Calculations on a neutral Co vacancy in VRuCoSi3 (R3m) (24-atom cell, from the pure elements) with r²SCAN yield an E_form of 2.8 eV.

Calculations on a Pd_Rh× center in MgRh₂PdB (P4/mmm) (30 atoms per supercell, pure elements as reference) with HSE06 (remark: doubtful: it includes the strain energy of another functional's geometry) yield an E_form of -0.6 eV.